PBEsol gives As substituting for Si in WGeSi (space group Cmcm) (1 in 12) a density of states within about 0.4 eV of the Fermi level of 0.221 states/eV per atom. r2SCAN+rVV10 predicts that a neutral Se vacancy in PdSe2 (space group Pbca) (24-atom cell) has a density of states within about 0.4 eV of the Fermi level of 0.570 states/eV per atom.